ordered GeS0.2Se0.6Te0.2 (R3m) by PET-OMAD-S (machine-learned potential) (remark: without LO-TO splitting) => highest zone-center phonon 243 cm⁻¹
KInSi2O6 (C2/c) by r2SCAN => static dielectric constant 7
Y6Pd2LiZn3 (I4mm) by HSE06 => formation energy -0.5 eV per atom
SbSe2S3F (P1), on the lattice of AsSe2S3F by evGW0@r2SCAN => calculated band gap 1.6 eV
VTiSi (P4/nmm) by PET-OMat-S (machine-learned potential) => lowest optical phonon at the zone centre (negative if imaginary) 116.9 cm⁻¹
Li2TlSbO4 (I-42m) by PBEsol => elastic constant C13 40.87 GPa, elastic constant C33 61.44 GPa, elastic constant C44 7.16 GPa, Poisson's ratio (Hill average) 0.386, longitudinal speed of sound in a polycrystal 3.475 km/s, transverse speed of sound in a polycrystal 1.499 km/s
MgRhCuSn (F-43m) by HSE03 => elastic constant C44 74.72 GPa, Poisson's ratio (Hill average) 0.357
Sn2Si3C3 (Pm) by PBEsol => elastic Debye temperature 455.0 K
ordered Cs1.5Rb0.5AuAs0.5P0.5 (Pm) by r2SCAN => electron effective mass 0.42 electron masses
ZnCd2Se3 (P3m1), uniaxial [0001] strain of -3% by Stillinger-Weber (force field) => volume 25 Å³ per atom
CSi11 (Pmm2) by LDA => formation energy 0.1 eV per atom
Hf3ZrTi2Au3Cu3 (Cmm2), uniaxial [001] strain of +1.2% by CHGNet 0.3.0 (machine-learned potential) => volume 18 Å³ per atom
GaAl2N3 (P4/nmm), external pressure of 5 GPa by PBEsol => volume 9 Å³ per atom
RbAlPH (P63mc), biaxially strained by +3% in the (0001) plane by r2SCAN (remark: without LO-TO splitting) => highest zone-center phonon 1702 cm⁻¹
NaLi2AuI4 (I-42m) by LDA => volume 33 Å³ per atom
ordered CdSiP0.5As1.5 (C2) by r2SCAN+SOC => hole mass (harmonic mean over directions) 0.189 m_e
PtPdCo2Ni2 (Imm2) by PBEsol+DMFT => calculated band gap 0.0 eV
YAgO2 (P63/mmc), external pressure of 8 GPa by SOGGA11-X => calculated band gap 6.1 eV
NaScMnCl6 (P312) by PBEsol => bulk modulus 22 GPa
zinc-blende MgSe, +3% (001) biaxial strain, out-of-plane dimension fixed by PET-OMat-S (machine-learned potential) => energy relative to the unstrained cell 13.62 meV/atom, mean in-plane stress, positive in tension 2.540 GPa
AlSb, +1.5% (110) biaxial strain, out-of-plane dimension fixed by DD-PBE0 => calculated smallest direct gap 1.686 eV; vs experiment: unstrained AlSb (zincblende, F-43m): smallest direct gap = 2.22 eV (298 K, electroreflectance)
ordered Rb0.5Na0.5Ag2AuS2 (C2/m) by r2SCAN+D3(BJ) => hole mass (harmonic mean over directions) 0.611 m_e
YGaAl3N5 (Imm2), with the lattice vectors of InGaAl3N5 by PBEsol => static dielectric constant 10
BaPBiO6 (P312) by PBEsol (remark: doubtful) => hole mass (harmonic mean over directions) 4.599 m_e